{"compound": "isolated GeO2(100) slab of 6 cation planes built from the α-PbO2-like Pbcn phase", "system": "Miller indices referred to a 4.3 × 5.3 × 4.8 Å cell, 1 H2O adsorbed per 25 Å² surface cell on each side", "method": "r²SCAN+rVV10", "remark": "not checked against measurements", "energy relative to bulk rutile (P42/mnm) and isolated H2O at 0 K [meV per cation]": 283.3, "energy of the bulk counterpart above bulk rutile (P42/mnm) [meV per cation]": 99.7}